## TaW3Mo3N7 (space group Cm), Cr substituting for Mo (site 1 of 3), 1 in 9
r²SCAN results
unit-cell parameter a: 7.549 Å
lattice parameter b: 2.872 Å
lattice parameter c: 13.17 Å
average distance from the dopant site to its 6 nearest neighbors: 2.214 Å
volumetric strain based on volume per atom: -0.355 %

## VBaAs2O8 (space group No. 12)
r²SCAN results
unit-cell parameter a: 8.209 Å
lattice parameter b: 5.432 Å
lattice parameter c: 7.785 Å
calculated density: 4.477 g/cm3
⟨dNN⟩: 1.788 Å
lattice parameter β (conventional cell): 95.08 deg

## ScBaB2O6 (space group No. 148), Ge(B), 1 in 8
r²SCAN results
unit-cell parameter a: 5.217 Å
lattice parameter c: 16.98 Å
average distance from the dopant site to its 3 nearest neighbors: 1.679 Å
volumetric strain based on volume per atom: 1.926 %

## ZnCdMgS3 (space group No. 8), Ga(Cd), 16.7% Ga
r²SCAN results
unit-cell parameter a: 13.26 Å
lattice parameter b: 3.962 Å
lattice parameter c: 5.649 Å
average distance from the dopant site to its 4 nearest neighbors: 2.494 Å
volumetric strain based on volume per atom: -0.149 %

## Sb2Se2Te (space group R-3m)
r²SCAN+D3(BJ) results
unit-cell parameter a: 4.115 Å
lattice parameter c: 29.48 Å
measured: a = 4.12, c = 29.5 Å (hexagonal, single crystal, approximate, end of single-phase solid solution range)

## Zn2Cd5Se3Te4 (space group No. 160)
r²SCAN results
unit-cell parameter a: 4.415 Å
lattice parameter c: 75.89 Å

## AlGaPtSc (space group No. 36), Cd(Al), 1 in 8
r²SCAN results
unit-cell parameter a: 4.199 Å
lattice parameter b: 9.757 Å
lattice parameter c: 6.727 Å
average distance from the dopant site to its 12 nearest neighbors: 2.972 Å
volumetric strain based on volume per atom: 1.121 %

## Zr5Si3N (space group No. 193), Mo(Zr) (8-fold site), 1 in 20
r²SCAN results
unit-cell parameter a: 7.893 Å
lattice parameter c: 5.571 Å
average distance from the dopant site to its 8 nearest neighbors: 2.686 Å
volumetric strain based on volume per atom: -1.450 %

## Zn2Ru2CaB (space group No. 123)
r²SCAN results
unit-cell parameter a: 4.189 Å
lattice parameter c: 5.394 Å

## Ni4PdCo2Fe (space group No. 115), Au(Ni) (next to 4 Co, 4 Ni and 4 Pd), 1 in 16
r²SCAN results
unit-cell parameter a: 3.665 Å
lattice parameter c: 6.930 Å
average distance from the dopant site to its 12 nearest neighbors: 2.641 Å
volumetric strain based on volume per atom: 2.167 %

## SnAl3Ni4RuLa6 (space group No. 187)
r²SCAN results
unit-cell parameter a: 9.596 Å
lattice parameter c: 4.269 Å

## θ-tantalum nitride (space group No. 187), Mo(Ta), 1 in 18
r²SCAN results
unit-cell parameter a: 2.933 Å
lattice parameter c: 2.879 Å
average distance from the dopant site to its 6 nearest neighbors: 2.222 Å
volumetric strain based on volume per atom: -0.394 %

## Mo2W4Hf2Si15As (space group No. 38)
r²SCAN results
unit-cell parameter a: 6.504 Å
lattice parameter b: 6.498 Å
lattice parameter c: 15.99 Å

## FeRuLaSi2 (space group No. 119)
r²SCAN results
unit-cell parameter a: 4.139 Å
lattice parameter c: 9.974 Å

## Cu6La2Sr, (10-10) film, about 13 Å thick ({11-20} on the underlying hexagonal axes)
PBEsol results
unit-cell parameter a: 3.853 Å
lattice parameter b: 7.381 Å
⟨dNN⟩: 2.644 Å
distance between the outermost atomic planes: 10.60 Å

## CuNi4La (space group No. 187)
r²SCAN results
unit-cell parameter a: 5.003 Å
lattice parameter c: 3.934 Å

## triiron aluminide (Fe3Al) (space group No. 225), Ru(Fe) (next to 8 Fe), 1 in 24
r²SCAN results
unit-cell parameter a: 5.808 Å
average distance from the dopant site to its 8 nearest neighbors: 2.561 Å
volumetric strain based on volume per atom: 1.128 %

## Hf2Se3 (space group No. 9)
r²SCAN results
unit-cell parameter a: 11.17 Å
lattice parameter b: 6.446 Å
lattice parameter c: 13.08 Å

## HfSnK2Se4 (space group No. 10)
r²SCAN results
unit-cell parameter a: 7.377 Å
lattice parameter b: 4.076 Å
lattice parameter c: 7.822 Å

## hafnium trisulfide (HfS3) (space group No. 11), Co(Hf), 1 in 8
r²SCAN+rVV10 results
unit-cell parameter a: 5.078 Å
lattice parameter b: 3.599 Å
lattice parameter c: 9.013 Å
average distance from the dopant site to its 8 nearest neighbors: 2.647 Å
volumetric strain based on volume per atom: -0.088 %

## ZnMg3Se4 (space group No. 215), Te(Se), 1 in 16
r²SCAN results
unit-cell parameter a: 5.908 Å
average distance from the dopant site to its 4 nearest neighbors: 2.714 Å
volumetric strain based on volume per atom: 1.575 %

## SrMg9Y2 (space group R-3m)
r²SCAN results
unit-cell parameter a: 6.132 Å
lattice parameter c: 29.68 Å

## CsH5P2O8 (space group No. 2)
HSE06 results
unit-cell parameter a: 6.923 Å
lattice parameter b: 7.858 Å

## CrLiKO4 (space group No. 82), W(Cr), 1 in 4
r²SCAN results
unit-cell parameter a: 5.563 Å
lattice parameter c: 8.051 Å
average distance from the dopant site to its 4 nearest neighbors: 1.778 Å
volumetric strain based on volume per atom: 2.368 %